Calculated properties

ZrAu₃ [#59] (cell chosen so that a < b) was studied in r2SCAN (remark: not checked against measurements), where its specific Sharvin conductance, (111) plane equals 0.518 ×10¹⁵ S/m² and its orientation-averaged ballistic conductance per unit area equals 0.539 ×10¹⁵ S/m².

An O atom (bonded to 1 In, 2 Ga and 1 Zn; to 1 In, 1 Ga and 1 Zn without the defect; 2.64 Å from the defect) at interstitial H (charge -1; as H on metal; nearest metals Ga at 1.5 Å, Zn at 2.3 Å, Ga at 2.5 Å, Ga at 2.9 Å and Zn at 3.0 Å) in amorphous InGaZnO4 was studied in HSE06 on r2SCAN geometries (remark: such values missed their lab check; a learned potential made the glass; the structure isn't a minimum in HSE06; usually not the lowest form at this charge), where its ¹⁷O quadrupole coupling C_Q (eQV_zz/h) equals -1.03 MHz.

Within r2SCAN+rVV10, a Ti atom (bonded to 4 O, and to N of the surface) of intact adsorbed Ti(OiPr)4 on β-Si₃N₄(0001) surface with 6.0 NH₂ and 6.0 NH groups per nm² (adsorbed at an areal density of 0.67/nm²) is found to have a shortest Ti-O bond distance of 1.83 Å, a largest bond length d(Ti–O) of 1.86 Å, a Ti–N bond length to the surface of 2.39 Å and a height along the surface normal, measured from the adsorbate-free slab's topmost heavy atom of 2.4 Å.

gaseous MoH2(CH3)Cp was studied in PW6B95-D3(BJ)//ωB97X-D3(BJ), where its singlet–triplet energy difference (triplet minus singlet) equals 37.0 kJ mol⁻¹.

Within PBEsol, the band of the Ge-H stretch of GeH bonded to Ge and two Si (one mode per cell) at the reacting site after the step Si2H6(g) → Si2H5* + H* (at two bonded surface atoms (bare Ge and bare Ge)) on otherwise H-covered Si(110) (1.3 nm² cell) (remark: the product may have lower forms) is found to have a harmonic vibrational frequency of 1997 cm^-1.

A Cl atom (bonded to Ti, and to Mo of the surface; one of 2 alike) of intact adsorbed TiCl4 on pristine Mo(110) (adsorbed at an areal density of 0.89/nm²) was studied in r2SCAN on r2SCAN+rVV10 geometries (remark: partly dissociated, with a bond stretched by over 18%; at best metastable, as a reacted form is lower), where its net Bader charge of the chlorine atom in the ground state equals -0.67 e, its final-state Bader charge of Cl, including the core-hole charge equals -0.07 e and its adsorbate Bader electron gain in the core-hole state (overstates charge transfer) equals 0.61.

Within LAK on r2SCAN geometries, SiGe (F-43m) at a substitutional P doping level of 2.2×10²⁰ cm⁻³ (Si-site dopant fraction x = 0.926%) (ordered alloy, neutral dopants in a periodic supercell, undoped r2SCAN lattice parameters, without SOC) (remark: not checked against measurements) is found to have an undoped-host L-valley offset E_L − E_c of 0.451 eV.

An In atom (bonded to 6 O at 2.11 to 2.23 Å) in indium zinc oxide (amorphous, 1 In per 1 Zn) (undefected host, quenched structure no. 3) was studied in r2SCAN with semicore states (remark: such values missed their lab check, which had only other elements; a learned potential made the glass; the sign means little, as η is near 1), where its C_Q(¹¹⁵In) equals -140 MHz.

an isolated pair of neutral K atoms (lowest electronic state found, spin-unrestricted) was studied in scalar-relativistic r2SCAN (remark: spin-contaminated, so the true ground state's may differ), where its N_α − N_β at R = 0.2 Å equals 2, its N_α − N_β at R = 0.5 Å equals 0.00, its N_α − N_β at R = 0.6 Å equals 0.00 and its N_α − N_β at R = 1 Å equals 2.

Within ωB97M-V/SMD//B3LYP-D4, the transition state in the aqueous cleavage of the Ta-O bond of TaO(OH)2-OTaO(OH)2 (a cluster model of Ta2O5) by acid hydrolysis with H3O⁺ (6 further explicit waters, etchant at 1 mol/L, hydrolysis; at this point: Ta-O breaks) is found to have an intrinsic atomic orbital partial charge on the central tantalum atom of 2.06 e and an IAO-derived partial atomic charge on the O being displaced of -0.83 e.

Within HSE06 ΔSCF on r2SCAN geometries, a Sn–vacancy defect pair (Sn_Ga–V_Ga) in beta-Ga₂O₃ (charge -2, on the Ga site with 4 O at 1.84 to 1.87 Å, atom: Sn with 6 O at 2.01 to 2.06 Å, part of the defect) (remark: such values missed their lab check, which had only other elements) is found to have a ΔE_B(Sn 3d) relative to Sn_Ga (q = +1) of -1.72 eV.

Within harmonic transition-state theory on rev-vdW-DF2, NH₂ dissociation to NH + H on Ru(0001) with 9.8 preadsorbed NH per nm² (periodic surface cell of 1.02 square nanometres) (remark: this method missed its lab check on clean surfaces' barriers; the barrier may be too high, as the path starts above the reactants' lowest state) is found to have a log10 of the reverse rate coefficient in s⁻¹ per surface site at 300 °C, for unit coverages of the reacting species of 4.2.

Within HSE06-D3(BJ)//r2SCAN+rVV10, the etch step *Sr + *OH + HF(g) → *Sr-F + H2O(g) (HF turning OH into H2O, with its F going to Sr; once the site has reacted with 1 HF) on bare tetragonal SrTiO3(001), SrO-ended (1.21 nm² cell) (remark: not checked against measurements; a higher saddle may lie on the way; a lower path may exist; the saddle covers only a later part of the step; the saddle covers only part of the step) is found to have a reverse reaction barrier with the products still adsorbed of 0.30 eV.

perovskite CaTiO3 with 1 Al for Ti and 1 Ta for Ti in 8 formula units (lowest arrangement found, stress-free, space group P-1, pseudocubic axes a ≤ b ≤ c) was studied in r2SCAN+rVV10 (remark: not checked against measurements), where its a-axis lattice constant equals 3.803 Å, its unit cell parameter b equals 3.807 Å, its c lattice parameter equals 3.810 Å, its volume per formula unit equals 55.16 Å3, its average inter-octahedral bond angle at the shared anions equals 155.1 ° and its largest departure of a unit-cell angle from 90° equals 0.7 °.

Within HSE06, C_Se in free-standing monolayer 1T-ZrSe₂ (remark: such sites, shapes and spins missed their lab check) is found to have a spin magnetic moment per supercell, charge state +2 of 0.0 μB, a minimum C–Se distance for defect charge +2 of 2.05 Å, a Q_B(C) at q = +2 of -1.18 e, a spin magnetic moment per supercell, charge state +1 of 1 μB, a minimum C–Se distance for defect charge +1 of 1.96 Å and a Q_B(C) at q = +1 of -1.24 e.

gaseous RhMeCl2 (name: dichloro(methyl)rhodium) was studied in ωB97M-V//ωB97X-D3(BJ), where its weight of Rh-centered 4d orbitals in the relaxed anion's excess-electron orbital equals 78 %, its weight of Cl-centered 3p orbitals in the relaxed anion's excess-electron orbital equals 13 %, its weight of Rh-centered 5s orbitals in the relaxed anion's excess-electron orbital equals 6 % and its r_rms (added-electron orbital, anion at its optimized geometry) equals 1.4 Å.

Within transition-state theory on HSE06-D3(BJ) on r2SCAN+rVV10 geometries, one Cl2 molecule on free-standing monolayer h-BN with a ten-atom hole (two fused rings) whose 8 rim atoms each carry one H (the relaxed defect's two sides differ, and one is called the upper) (remark: not checked against measurements; the molecule can also react with the sheet; rough, by a factor of ten or more; no tunnelling) is found to have a log10 of the permeation rate per pore in s⁻¹ from the gas at 1 bar and 25 °C of 0.3 and a log10 of the permeation rate per pore in s⁻¹ from the gas at 1 bar and 400 °C of 3.2.

Within r2SCAN+rVV10, polar orthorhombic (Pca21) ZrO2 with Gd on 6.25% of the cation sites and compensating vacancies on 1.56% of the O sites ((111) film at +2% biaxial strain, one quasi-random Zr30Gd2O63 cell, lowest unconstrained path found for polarization reversal in 32 formula units) (remark: 4f levels left out) is found to have an average volume per cation in the transition-state structure of 34.94 Å3 and a calculated electronic band gap (at the transition state) of 4.22 eV.

Within r2SCAN+rVV10, an isolated slab with 7 metal-atom layers built from bulk P21/c HfO₂ in the (100) orientation (adsorbate-free) (remark: not checked against measurements) is found to have an average metal–oxygen bond distance for O bonded to 2 cations on the side with the higher vacuum level of 1.97 Å, a mean Bader charge q_B of oxygen with 2 cation neighbours at the face where the vacuum level is higher of -1.21 e, an average metal–oxygen bond distance for O bonded to 4 cations on the side with the higher vacuum level of 2.23 Å and a mean Bader charge q_B of oxygen with 4 cation neighbours at the face where the vacuum level is higher of -1.38 e.

An O atom (in ClMoO2; bonded to Mo; one of 2 alike) of the adsorbed product of the step Si-H* + MoO2Cl2 → Si-MoO2Cl* + HCl on Si₀.₅Ge₀.₅(100)(2×1) surface with one hydrogen atom bonded to each end of every dimer (adsorbed at an areal density of 0.82/nm²) was studied in r2SCAN on r2SCAN+rVV10 geometries (remark: one random arrangement of the alloy; the product may have lower forms), where its net Bader charge of the oxygen atom in the ground state equals -0.82 e.

the C54 TiSi₂(001)/TiSi₂(001) interface with 3.4 Cl atoms/nm² (bottom layer first, close-packed atomic rows parallel, lattice parameters ordered a < b < c) was studied in RPBE (remark: the same calculation in r2SCAN missed its lab check; an idealized interface; the parted faces rebuild), where its work of separation along the weakest cleavage plane equals 1.49 J/m².

anatase-phase TiO₂ in which zirconium replaces 1 of the titanium atoms in 8 formula units ((001)-oriented film under -2% biaxial strain, space group P2) was studied in LDA (remark: not checked against measurements; its symmetry isn't settled), where its strain energy E_strain relative to the zero-stress cell equals 24.4 meV per formula unit and its mean of the two in-plane principal stresses (tension taken as positive) equals -5.2 GPa.

Within r2SCAN, the asymmetric 43.1° grain boundary (3 -15 5)/(13 -9 3) (Σ37) in fcc Rh (remark: not checked against measurements) is found to have a GB energy of 1.62 J/m².

loss of one H atom from adsorbed AlH(CH₃)₂I to the surface, forming Al(CH₃)₂I* and H*, on Al-terminated Al₃Ti(110) was studied in harmonic transition-state theory on RPBE//rev-vdW-DF2 (remark: a bond is so stretched that an adsorbate may be little more than its pieces), where its 200 °C forward rate constant, log10(k/s⁻¹) equals 11.2, its 300 °C forward rate constant, log10(k/s⁻¹) equals 11.4 and its 400 °C forward rate constant, log10(k/s⁻¹) equals 11.5.